Calculated properties

| formula | space group | case | theory | remark | result |
|---|---|---|---|---|---|
| amorphous In-Ga oxide (In:Ga = 1:1) | - | H atom (of a hydroxyl; nearest O at 1.014 and 1.57 Å; its O has Ga at 1.87 Å (which has 4 O), Ga at 1.88 Å (4 O)) at interstitial H (charge +1; as a hydroxyl; nearest metals Ga at 2.3 Å, Ga at 2.4 Å, Ga at 2.7 Å, Ga at 2.8 Å and In at 2.9 Å) | LAK on r2SCAN geometries | such values missed their lab check, which had only other elements; a learned potential made the glass | quadrupole coupling C_Q of ²H 0.158 MHz; field-gradient asymmetry η 0.19 |
| SiC | F-43m | Al on Si's site at the C core of the 30° Shockley partial, Burgers vector 1/6⟨112⟩, line along ⟨110⟩, glide plane (111), core structure: glide set, with its core atoms paired along the line, one defect per 12.3 Å of line | HSE06 on r2SCAN geometries | the same calculation in r2SCAN missed its lab check in Si | binding energy to the dislocation (positive if they attract, charge -1) 0.42 eV |